Computed values

C36 TaCo₂ (P6₃/mmc) | r²SCAN | nearest-neighbour Co–Co distance 2.35 Å | Ta–Co nearest-neighbor distance 2.78 Å
orthorhombic MgAg₃Zn₄ (Immm) | r²SCAN | imaginary part of the dielectric constant due to interband transitions at 0.5 eV 41 | imaginary part of the dielectric constant due to interband transitions at 0.75 eV 15 | imaginary part of the dielectric constant due to interband transitions at 1 eV 14 | imaginary part of the dielectric constant due to interband transitions at 1.25 eV 17 | imaginary part of the dielectric constant due to interband transitions at 1.5 eV 19 | imaginary part of the dielectric constant due to interband transitions at 2 eV 14
tetragonal YRuCuGe₂ (I4̄m2) | r²SCAN | Cu-site Vzz 1.94 ×10²¹ V/m² | η of the EFG at Cu 0.02 | Cu quadrupolar coupling magnitude 10.3 MHz | highest nuclear quadrupole resonance frequency of copper 5.17 MHz | Ge-site Vzz -6.84 ×10²¹ V/m² | η of the EFG at Ge 0.52
tetragonal Rh₂GaB₂ (I4/mmm) | r²SCAN | λ_dip (reflectance) 570 nm | reflectivity at the dip 31 %
Ba2TaSe2S2 (I4/mmm) | r2SCAN+rVV10 | ωp 2.57 eV | √⟨v_F²⟩ 5.34 ×10⁵ m/s | product of resistivity and mean free path 43.2 ×10⁻¹⁶ Ω m² | plasma frequency along the direction where it is lowest 0.17 eV | ωp,max 3.14 eV | electrical resistivity times electron mean free path (ρ·λ) for transport along the best axis 28.8 ×10⁻¹⁶ Ω m²
tetragonal Rb₂(O₂)₂Cl (P4₂/mnm) | r2SCAN+rVV10 | heat of formation -1.04 eV/atom
hexagonal LaPt₃Ge₂ (P6₃/mmc) | r²SCAN | number of electrons in occupied 5d states per La atom 2.1 | occupied La 5d band center relative to the Fermi level -2.79 eV | number of electrons in occupied 4f states per La atom 0.2 | occupied La 4f band center relative to the Fermi level -2.08 eV | number of electrons in occupied 5d states per Pt atom 9.0 | occupied Pt 5d band center relative to the Fermi level -3.66 eV
hexagonal Hf₃ZnC₂ (P6₃/mmc) | r²SCAN | D(EF) 0.27 per eV per atom
monoclinic CaZr(PO₄)₂ (C2/m) | r2SCAN shifted to the HSE06 gap | n (E ∥ b, λ = 589 nm) 1.69 | refractive index at 39° from [001] at a wavelength of 589 nm 1.72 | refractive index at 589 nm for light polarized at 39° to a 1.74
rhombohedral LaCo₂Ru (R3m), 99Ru Mössbauer spectrum | r²SCAN | Ru Mössbauer shift δ (w.r.t. Ru metal) 0.17 mm/s | electric quadrupole interaction parameter eQV_zz for ruthenium 0.67 mm/s | Ru-site Vzz 8.68 ×10²¹ V/m² | η of the EFG at Ru 0.00
orthorhombic Ba₂OSe (Cmc2₁) | r2SCAN+rVV10 shifted to the HSE06 gap | E_onset (direct absorption, α = 1/μm) 3.13 eV | theoretical offset of the absorption onset above the band gap 0.16 eV | E_onset (direct absorption, α = 10/μm) 3.81 eV | direct contribution to the absorption coefficient at 589 nm 0.00 per μm | photovoltaic efficiency limit of a 0.5 μm film from direct optical transitions 3.0 %
B20 RhSi | r²SCAN | imaginary part of the dielectric constant due to interband transitions at 0.5 eV 3.8 | imaginary part of the dielectric constant due to interband transitions at 0.75 eV 18 | imaginary part of the dielectric constant due to interband transitions at 1 eV 43 | imaginary part of the dielectric constant due to interband transitions at 1.25 eV 39 | imaginary part of the dielectric constant due to interband transitions at 1.5 eV 16 | imaginary part of the dielectric constant due to interband transitions at 2 eV 9.4
hexagonal Ca₆RuTe₂ (P6̄2m), 99Ru Mössbauer spectrum | r2SCAN+rVV10 | Ru Mössbauer shift δ (w.r.t. Ru metal) -0.19 mm/s | electric quadrupole interaction parameter eQV_zz for ruthenium 0.38 mm/s | Ru-site Vzz 4.96 ×10²¹ V/m² | η of the EFG at Ru 0.00
tetragonal SrCaRh₂N₂ (P4̄m2) | r²SCAN | reflectance at a wavelength of 450 nm 45 % | reflectance at a wavelength of 550 nm 40 % | reflectance at a wavelength of 633 nm 49 % | reflectance at a wavelength of 650 nm 50 %
Hf2RhPd5 (Pbam) | r²SCAN | imaginary part of the dielectric constant due to interband transitions at 3 eV 28 | imaginary part of the dielectric constant due to interband transitions at 5 eV 9.0
rhombohedral V₂GaN (R3m) | r²SCAN | Ga-site Vzz -13.0 ×10²¹ V/m² | η of the EFG at Ga 0.03 | Ga quadrupolar coupling magnitude 53.6 MHz | highest nuclear quadrupole resonance frequency of gallium 26.8 MHz | N-site Vzz 0.20 ×10²¹ V/m² | η of the EFG at N 0.07